Simulation summary

| Compound | Case | Functional | Remark | Isotropic ¹¹⁹Sn hyperfine coupling a [MHz] | Axial ¹¹⁹Sn hyperfine coupling b (A∥ = a + 2b) [MHz] |
|---|---|---|---|---|---|
| cassiterite (tin dioxide) | oxygen self-interstitial (O_i), charge +1, spin 1/2, about C1 symmetry, nucleus: Sn with 6 O at 1.96 to 2.10 Å, 2.09 Å from the atom with the most spin | DD-PBE0 on HSE06 geometries | the isotropic part lacks core polarization | 39.3 | -3.09 |